First-principles data

crystal & functional & remark & decimal logarithm of the current density due to tunnelling at breakdown [A/cm²] \\
\hline
20 µm of 3C-GaN, doped to 2e15 cm⁻³ & Band-to-band tunnelling model with HSE06 gap and PBE momentum matrix elements & an upper limit & -20 \\
layer of sphalerite-structure BN 20 micrometres thick containing 5 × 10¹⁵ dopants per cubic centimetre & Quantum ESPRESSO (PBE) & an upper limit & -20 \\
doped AlGaAs$_2$ layer (d = 0.7 µm, N = 5·10¹⁵ cm⁻³) & VASP (mBJ) & an upper limit & -20 \\
doped AlGaP$_2$ layer (d = 1.15 µm, N = 1·10¹⁵ cm⁻³) & band-to-band tunnelling in the simulated diode, from HSE06-matched PBE bands & an upper limit & -20 \\
9-µm-thick 4H-BP layer with a doping concentration of 2 × 10¹⁵ cm⁻³ & VASP (PBE) & an upper limit & -20 \\
3C-C (thickness 16 µm, doping 4e15 cm⁻³) & Band-to-band tunnelling model with HSE06 gap and PBE momentum matrix elements & an upper limit & -20 \\
doped GaAs layer (d = 1 µm, N = 2·10¹⁵ cm⁻³) & band-to-band tunnelling in the simulated diode, from HSE06-matched PBE bands & - & -13.2 \\
doped AlGa$_3$As$_2$P$_2$ layer (d = 1.5 µm, N = 1·10¹⁵ cm⁻³) & VASP (mBJ) & an upper limit & -20 \\